DFT results

Calculations on a 4-atom Cu cluster on hydroxylated α-Al2O3(0001), with 15.3 bridging OH per nm² (unreacted with the surface) with rev-vdW-DF2 (remark: the same calculation in r2SCAN+rVV10 missed its lab check; the flat form isn't level) yield an energy of the heaped or upright form less the flat-lying form of -0.89 eV. With rev-vdW-DF2, we obtain for a 4-atom Cu cluster on 4H-SiC(0001), with one H on each top Si atom (unreacted with the surface) (remark: the same calculation in r2SCAN+rVV10 missed its lab check; rests on an intact structure that is metastable against reacting with the surface; the heaped form may be barely stable, or a saddle) an energy of the heaped or upright form less the flat-lying form of -0.32 eV. Calculations on Ta_4 cluster on the clean AlN(10-10) surface (no reaction with the surface) with r²SCAN+rVV10 (remark: this method missed its lab check; the program warned about an electronic state; the flat form isn't level) yield an energy of the heaped or upright form less the flat-lying form of 1.09 eV. Calculations on nickel cluster (n = 4) on a graphene support (no reaction with the surface) with r²SCAN+rVV10 (remark: this method missed its lab check) yield an energy of the heaped or upright form less the flat-lying form of -0.84 eV. With HSE06+D3(BJ)//r²SCAN+rVV10, we obtain for Cu_6 cluster on 1L-MoTe2 (no reaction with the surface) (remark: the same calculation in r2SCAN+rVV10 missed its lab check) an energy of the heaped or upright form less the flat-lying form of -0.11 eV. With PBEsol, we obtain for a 6-atom Cu cluster on bare TiN(111), ending in Ti (unreacted with the surface) (remark: the same calculation in r2SCAN+rVV10 missed its lab check; a larger cell may hold a lower, longer shape; the slab's magnetism may be an artefact) an energy of the heaped or upright form less the flat-lying form of 1.27 eV. With PBEsol, we obtain for Pt5/Cu(111) (no reaction with the surface) (remark: the same calculation in r2SCAN+rVV10 missed its lab check; a larger cell may hold a lower, longer shape) an energy of the heaped or upright form less the flat-lying form of 1.02 eV. Calculations on Ir_n (n = 5) on an α-cristobalite SiO2(101) slab carrying 4.9 surface Si-CH3 units per nm² (no reaction with the surface) with r²SCAN+rVV10 (remark: this method missed its lab check; rests on an intact structure that is metastable against reacting with the surface; the flat form isn't level) yield an energy of the heaped or upright form less the flat-lying form of -1.14 eV. Calculations on In4/Ru(0001) (no reaction with the surface) with PBEsol (remark: the same calculation in r2SCAN+rVV10 missed its lab check; a larger cell may hold a lower, longer shape) yield an energy of the heaped or upright form less the flat-lying form of 1.15 eV. Calculations on Ir_5 cluster on the clean TiC(100) surface (no reaction with the surface) with PBEsol (remark: the same calculation in r2SCAN+rVV10 missed its lab check; a larger cell may hold a lower, longer shape; rests on an intact structure that is metastable against reacting with the surface) yield an energy of the heaped or upright form less the flat-lying form of 0.37 eV. Calculations on adsorbed Sb cluster of size n = 6 on an isolated MoS2 monolayer with a 1/16 fraction of S vacancies in its top S plane (no reaction with the surface) with rev-vdW-DF2 (remark: the same calculation in r2SCAN+rVV10 missed its lab check; only one of the forms has an atom in the vacancy; the flat form isn't level) yield an energy of the heaped or upright form less the flat-lying form of -3.21 eV. Calculations on Fe_5/m-HfO2(-111) (clean surface) (no reaction with the surface) with PBEsol (remark: the same calculation in r2SCAN+rVV10 missed its lab check; the flat form isn't level) yield an energy of the heaped or upright form less the flat-lying form of -0.60 eV. Calculations on a 3-atom Mo cluster on bare GaN(10-10) (unreacted with the surface) with rev-vdW-DF2 (remark: the same calculation in r2SCAN+rVV10 missed its lab check; rests on an intact structure that is metastable against reacting with the surface) yield an energy of the heaped or upright form less the flat-lying form of 0.99 eV. With r²SCAN+rVV10, we obtain for Au5/Pt(111) (no reaction with the surface) (remark: this method missed its lab check; a larger cell may hold a lower, longer shape; the program warned about an electronic state) an energy of the heaped or upright form less the flat-lying form of 0.47 eV. With r²SCAN+rVV10, we obtain for Mg_2 cluster on 1L-WSe2 (no reaction with the surface) (remark: this method missed its lab check; the heaped form may be barely stable, or a saddle) an energy of the heaped or upright form less the flat-lying form of 0.29 eV. With r²SCAN+rVV10, we obtain for a 6-atom Ag cluster adsorbed on H-passivated Si(100)-2×1, one H bonded to every dimer atom (no reaction with the surface) (remark: this method missed its lab check; rests on an intact structure that is metastable against reacting with the surface; the flat form isn't level) an energy of the heaped or upright form less the flat-lying form of -0.18 eV.